Simulation summary

| Formula | System | Functional | Remark | Result |
|---|---|---|---|---|
| a-SiO₂ with 4.1 F atoms/nm² | etch step (*O)2SiF2 + CHF3(g) → (*O)SiF3 + *OCHF2 (CHF3 breaking the Si-O back bond; once the site has reacted with 1 HF), at the silicon atom that originally has 1.56 and 1.57 Å Si-F bonds and 1.60 and 1.60 Å Si-O bonds, losing the 1.60 Å bond, 1.45 nm² per cell | RPBE//r2SCAN+rVV10 | r2SCAN+rVV10 missed its lab check on barriers; one patch of a glass that a learned potential made; one site of one small amorphous model; the surface is metastable, as it has a lower form | activation barrier relative to the adsorbed reactants 2.80 eV; TS energy relative to isolated reactants 3.03 eV; Ea (reverse) 2.79 eV; overall forward barrier (maximum energy rise between any two states in reaction order) 3.03 eV |
| (2×1) phase of H-capped Si(001) | reaction GeH3SiH3(g) + H* → SiH3* + GeH4(g) (exchange with a surface group; the molecule's Si atom gives one of its own H atoms to the leaving group, and takes the surface's) at a surface Si atom, 2.36 nm² surface cell | HSE06-D3(BJ)//r2SCAN+rVV10 with a ωB97M-V cluster correction | not checked against measurements; a lower path may exist | energy barrier relative to the adsorbed reactants 2.16 eV; TS energy relative to isolated reactants 1.66 eV; transition-state energy relative to the adsorbed products 2.05 eV; effective activation barrier E_eff (maximum height of any state above any preceding state, desorption included) 2.16 eV |
| Ge(100)(2×1) with two H atoms per dimer (one on each Ge) | etch step (*Ge)2Ge(OH)2 + HF(g) → (*Ge)GeF(OH)2 + *GeH (HF breaking the Ge-Ge back bond; once the site has reacted with 1 H2O), 1.28 nm² supercell | HSE06-D3(BJ)//r2SCAN+rVV10 | r2SCAN+rVV10 missed its lab check on barriers | activation barrier relative to the adsorbed reactants 2.06 eV; TS energy relative to isolated reactants 1.53 eV; Ea (reverse) 1.54 eV |
| β-Si3N4(0001) with 6.0 NH2 and 6.0 NH per nm² | etch step (*N)2(*NH)SnF + HF(g) + H2O(g) → (*N)2SnF2···*NH2 + H2O(g) (HF adding across the Sn-N back bond (to *NH), with H2O as the proton's relay; Sn in place of the reacting Si atom), 1.50 nm² cell | rev-vdW-DF2//r2SCAN+rVV10 | r2SCAN+rVV10 missed its lab check on barriers; a lower path may exist | activation barrier relative to the adsorbed reactants 1.12 eV |
| hydroxylated α-Al₂O₃(0001) (15.3 bridging OH nm⁻²) | reaction O-H* + Zr(OMe)4 → O-Zr(OMe)3* + MeOH (first ligand exchange), 1.37 nm² surface cell | r2SCAN+rVV10 | this method missed its lab check on barriers | energy barrier relative to the adsorbed reactants 0.37 eV; TS energy relative to isolated reactants -1.71 eV; transition-state energy relative to the adsorbed products 0.62 eV; effective activation barrier E_eff (maximum height of any state above any preceding state, desorption included) 0.86 eV |